First-principles data

formula; space group; theory; D(E) averaged from about 0.4 eV below to about 0.4 eV above E_F [states/eV per atom]
MnFe₄Co; P3m1, no. 156; r²SCAN+rVV10; 1.285